- triclinic CsAlC2S2O4 in P-1: HSE06 maximum phonon frequency at Γ (simulation cell) 1524 cm-1
- hexagonal Tl3PO4 in P6_3: r2SCAN unit-cell parameter a 8.527 Å, length of lattice vector c 5.088 Å, theoretical density 7.340 g/cm3, mean nearest-neighbour distance 1.913 Å, average nearest-neighbor distance around P (CN = 4) 1.550 Å; vs experimental value: a = 8.355, c = 5.112 Å (hexagonal)
- La6Cu2SiGeSe14 in P3, -1.2% uniaxial strain along [1-100]: r2SCAN0 calculated band gap 3.3 eV
- trigonal Cd2Hg4STe5 in P3m1, +1.5% uniaxial strain along [1-100], other dimensions held: r2SCAN+SOC E(ε) − E(0) 1.476 meV per atom, uniaxial tensile stress (negative in compression) 0.928 GPa
- trigonal CaAl2C2 in P-3m1, at 4 GPa: r2SCAN volume strain ε_V -2.818 %
- tetragonal YNbO4, +0.8% biaxial strain in the (001) plane: PBEsol lowest q = 0 optical phonon frequency ν_opt (minus sign if imaginary) 106.6 cm-1, relative permittivity ε_r (electronic contribution, averaged over directions) 4.846, direction-averaged n(0) 2.201, optical birefringence (extraordinary minus ordinary) -0.074
- orthorhombic CdZn3Te2Se2 in Amm2: MACE-MPA-0 (machine-learned potential) Debye characteristic temperature from elastic data 209.5 K
- hexagonal ScZrSnN in P-6m2, on the lattice of ScTiSnN: BEEF-vdW mean density of states in a window of roughly ±0.2 eV centred on E_F 0.321 states/eV per atom